zinc-blende Si0.5Ge0.5, neutral Ge_Si center, 32-atom supercell, Ge-rich conditions; r²SCAN; formation energy: 0.02 eV
AlBN2 (Pm), neutral N_i center, 32-atom host supercell; GGA-PBEsol; largest shift of a host atom: 0.862 Å
MnAs (Pnma), (100) surface, 10.8 Å film; GGA-PBEsol; density of states within about 0.2 eV of the Fermi level: 0.565 states/eV per atom; spin polarisation near the Fermi level: -30.16 %; largest spin moment on one atom: 3.039 μB
indium(II) telluride-II, (110) slab, 15.6 Å thick; GGA-PBE; density of states within about 0.2 eV of the Fermi level: 0.531 states/eV per atom
NbWS2Se2 (P3m1), neutral Se-on-W antisite, 24-atom cell; PW91; density of states within about 0.4 eV of the Fermi level: 0.510 states/eV per atom
SnPtS4 (C2/m), freestanding sheet, 1 layer thick; PBE+D3(BJ); hole mass (harmonic mean over directions): 0.476 m_e
zinc-blende gallium mononitride (F-43m), (110) slab, 8.0 Å thick; PBE+D3(BJ); electron affinity: 4.30 eV; vs experimental value: GaN (wurtzite, P63mc): electron affinity 4.1 eV (298 K)
Rb2CdI2Cl2 (I4/mmm); PBE+D3(BJ); mean electron effective mass: 0.44 m_e
In5Ga2AlSb8 (Amm2), neutral In-on-Sb antisite (next to 2 Ga and 2 In), 32-atom cell, from the pure elements; PBEsol+D3(BJ) (remark: doubtful: it includes the strain energy of another functional's geometry); formation energy: 1.35 eV
2H-copper(I) gallium oxide, neutral V_O center, 32-atom host supercell; GGA-PBE; calculated widest gap near the Fermi level: 1.300 eV; calculated gap between filled and empty levels: 1.300 eV; vs experimental value: undoped CuGaO2 (phase not stated): optical gap 3.6 eV (direct absorption edge, at F and L points)
ordered Ta0.5Nb0.5W (P2/m); r²SCAN; density of states within about 0.4 eV of the Fermi level: 0.670 states/eV per atom
YSi2TaO8 (I-4), neutral V_O center (site 2 of 2), 24-atom host supercell; PBE0@PBE; calculated widest gap near the Fermi level: 3.506 eV; calculated gap between filled and empty levels: 3.506 eV